Calculated properties

formula & space group & system & functional & density of states within about 0.2 eV of the Fermi level [states/eV per atom] \\
\hline
NbSi2Ta & Amm2, no. 38 & (010)-oriented surface, t_film = 8.2 Å & RPBE & 0.465 \\
face-centered cubic lithium metal & - & (001)-oriented surface, t_film = 12.9 Å & PBEsol & 0.509 \\